Calculated properties

| Compound | Symmetry | System | Theory | Remark | Result |
|---|---|---|---|---|---|
| ordered AlP0.125As0.375Sb0.5 | C2 | ε_[010] = -0.75%, uniaxial | MACE-MPA-0 (machine-learned potential) | - | strain energy 0.239 meV per atom; stress along the uniaxial loading direction (positive for tension) -0.391 GPa |
| Co2PdSiO4 | Fmm2 | -1.5% isotropic strain within the (001) plane | MACE-MPA-0 (machine-learned potential) | - | strain energy 2.103 meV per atom; mean in-plane stress σ∥ (positive = tensile) -1.806 GPa |
| GaAlPSb | P3m1 | +2.25% shear strain between [0001] and [11-20] | LDA | - | strain energy 1.126 meV per atom; shear stress 0.672 GPa |
| NiCo3Si8 | Cmmm | -2.4% biaxial strain in the (001) plane | GFN1-xTB (tight binding) | - | strain energy 10.78 meV per atom; mean in-plane stress σ∥ (positive = tensile) -5.881 GPa |
| ordered Sn0.5Ge0.5Se0.125S0.125Te0.75 | P-1 | +1.2% isotropic strain within the (001) plane | PET-MAD-S 1.6 (machine-learned potential) | - | strain energy 2.167 meV per atom; mean in-plane stress σ∥ (positive = tensile) 1.020 GPa |
| nevskite (BiSe) | P-3m1 | ε_[1-100] = -0.75%, uniaxial | GFN1-xTB (tight binding) | - | strain energy 0.245 meV per atom; stress along the uniaxial loading direction (positive for tension) -0.390 GPa |
| LaAuCuGa2 | P4/nmm | +1% isotropic strain within the (001) plane | SevenNet-l3i5 (machine-learned potential) | - | strain energy 0.882 meV per atom; mean in-plane stress σ∥ (positive = tensile) 0.702 GPa |
| Ti4WCu3 | P4/mmm | -4.5% biaxial strain in the (100) plane, other dimensions held | CHGNet 0.3.0 (machine-learned potential) | - | strain energy 54.76 meV per atom; mean in-plane stress σ∥ (positive = tensile) -14.21 GPa |
| MoP2 | C2/m | ε_[001] = +1.2%, uniaxial | PET-OMat-S (machine-learned potential) | - | strain energy 1.872 meV per atom; stress along the uniaxial loading direction (positive for tension) 3.229 GPa |
| layered perovskite Sr2VO4 | - | -1.5% isotropic strain within the (001) plane | CHGNet 0.3.0 (machine-learned potential) | - | strain energy 2.938 meV per atom; mean in-plane stress σ∥ (positive = tensile) -2.592 GPa |
| L12 CrPd3 | Pm-3m | +1.6% biaxial strain in (001), no Poisson relaxation | HSE06 | doubtful | strain energy 8.913 meV per atom; mean in-plane stress σ∥ (positive = tensile) 4.357 GPa |
| InGaZnO4 | R3m | +1.5% shear strain between [11-20] and [1-100] | PBEsol | - | strain energy 0.414 meV per atom; shear stress 0.838 GPa |
| Li2CaAg2P2 | R-3m | -2.4% biaxial strain in (10-10), no Poisson relaxation | r2SCAN | doubtful | strain energy 9.979 meV per atom |
| C3H12AlN | R3m | +3.6% isotropic strain within the (11-20) plane | r2SCAN+D3(BJ) | - | strain energy 0.760 meV per atom; mean in-plane stress σ∥ (positive = tensile) 0.332 GPa |
| In6N5As | P31m | -0.8% uniaxial strain along [11-20] | r2SCAN | - | strain energy 0.481 meV per atom; stress along the uniaxial loading direction (positive for tension) -1.026 GPa |
| ordered HfMo0.5W0.5O5 | Pm | +1% isotropic strain within the (001) plane | PBEsol | - | strain energy 2.709 meV per atom; mean in-plane stress σ∥ (positive = tensile) 3.689 GPa |
| Zr4PSe5 | C2/m | +2.4% biaxial strain in (001), no Poisson relaxation | r2SCAN | - | strain energy 14.38 meV per atom; mean in-plane stress σ∥ (positive = tensile) 3.874 GPa |
| WMo3S4Te4 | P-6m2 | +2.25% shear strain between [11-20] and [1-100] | SevenNet-0+D3(BJ) (machine-learned potential) | - | strain energy 0.921 meV per atom; shear stress 0.630 GPa |
| InAuAs2 | C2/m | +0.8% isotropic strain within the (001) plane | PET-OMat-S (machine-learned potential) | - | strain energy 0.883 meV per atom; mean in-plane stress σ∥ (positive = tensile) 0.741 GPa |
| MgBeZn4S6 | Cm | ε_[100] = +2%, uniaxial | PET-OMat-S (machine-learned potential) | - | strain energy 2.087 meV per atom; stress along the uniaxial loading direction (positive for tension) 1.710 GPa |
| Ti3Ru3IrPt2Sn3 | Imm2 | ε_[100] = +2.25%, uniaxial | HSEsol | - | strain energy 4.828 meV per atom; stress along the uniaxial loading direction (positive for tension) 4.619 GPa |
| MgTaCu4 | F-43m | -0.75% isotropic strain within the (001) plane | PET-MAD-S 1.6 (machine-learned potential) | - | strain energy 0.846 meV per atom; mean in-plane stress σ∥ (positive = tensile) -1.341 GPa |
| SrGeF | R-3m | applied [1-100]–[11-20] shear of +2.25% | PET-MAD-S 1.6 (machine-learned potential) | - | strain energy 1.383 meV per atom; shear stress 0.901 GPa |
| beta-TeO2 | Pbca | -1.5% isotropic strain within the (001) plane | rev-vdW-DF2 | - | strain energy 1.899 meV per atom; mean in-plane stress σ∥ (positive = tensile) -1.224 GPa |
| Ag9Cu | P4/m | +3% isotropic strain within the (100) plane | EAM (force field) | - | strain energy 7.868 meV per atom; mean in-plane stress σ∥ (positive = tensile) 2.236 GPa |
| TiS3 | P21/m | applied [010]–[001] shear of +4.5% | SCAN+rVV10 | - | strain energy 1.515 meV per atom; shear stress 1.108 GPa |
| CoVO4 | Cmmm | +2% isotropic strain within the (100) plane | r2SCAN | doubtful | strain energy 13.27 meV per atom |
| V7Cr6 | R-3m | +1.5% isotropic strain within the (0001) plane | MACE-MPA-0 (machine-learned potential) | - | strain energy 4.890 meV per atom; mean in-plane stress σ∥ (positive = tensile) 3.988 GPa |
| In5AlP5Sb | Pmm2 | ε_[100] = +2%, uniaxial | MACE-MPA-0 (machine-learned potential) | - | strain energy 2.404 meV per atom; stress along the uniaxial loading direction (positive for tension) 1.431 GPa |
| C13H10N4Te5 | C2 | -0.75% isotropic strain within the (010) plane | PET-OMAD-S+D3(BJ) (machine-learned potential) | doubtful: it relaxed to a cell whose proportions differ from the given one's by over 8% | strain energy 0.196 meV per atom; mean in-plane stress σ∥ (positive = tensile) -0.310 GPa |
| MoPt3Cu2 | P4/mmm | +1% isotropic strain within the (001) plane | EAM (force field) | - | strain energy 0.947 meV per atom; mean in-plane stress σ∥ (positive = tensile) 1.082 GPa |
| CV2 | P-3m1 | +2% biaxial strain in the (11-20) plane, other dimensions held | PET-OMAD-S (machine-learned potential) | - | strain energy 13.56 meV per atom; mean in-plane stress σ∥ (positive = tensile) 9.731 GPa |